| formula | symmetry | system | functional | remark | result |
|---|---|---|---|---|---|
| tetragonal SZO | No. 140 | (001) in-plane biaxial strain of +2.4% | PBEsol | doubtful | elastic strain energy 13.26 meV atom⁻¹ |
| potassium scandium silver telluride (KSc₂AgTe₄) | No. 10 | - | PBEsol | - | ρ_calc 5.504 g/cm3; ⟨dNN⟩ 2.943 Å; unit-cell edge length a 7.228 Å; unit-cell edge length b 4.143 Å; cell parameter along the c axis 7.529 Å; β (conventional cell) 91.43 ° |
| Fe2Pt3Ni3 | P4mm | - | EAM (force field) | - | cell volume per atom 12.2 Å³/atom |
| AsO₈SbTa₂ | No. 1 | - | GLLB-SC | - | directionally averaged hole effective mass (harmonic mean) 1.360 mₑ |
| Y2MnCoPb2 | P-4m2 | - | PBEsol | - | formation enthalpy -0.19 eV atom⁻¹ |
| AsB₃PSb | No. 44 | - | r²SCAN+rVV10 | - | electron effective mass 0.33 mₑ |
| ordered Hf₀.₅Zr₀.₅GeO₄ | No. 12 | - | SevenNet-0 (machine-learned potential) | - | cell volume per atom 11.7 Å³/atom |
| InGaTe2 | - | sheet | LDA | doubtful | EA 3.94 eV |